DFT results

Crystal & Space group & Case & Theory & Workfunction [eV] \\
\hline
(010)-oriented intermetallic Au$_{4}$Cu$_{5}$Zn surface & C2/m & 3.9 Å thin film & BLYP & 4.54 \\
LaZrAs (lanthanum zirconium arsenide) & P4/nmm & (001) slab, 8.2 Å thin film & mBEEF & 2.39 \\
(100)-oriented intermetallic Pt$_{3}$Pd$_{7}$ surface & C2/m & 6.9 Å thin film & r2SCAN & 4.84 \\
LaHg2 & - & (11-20) film, about 8 Å thick & PBEsol & 3.87 \\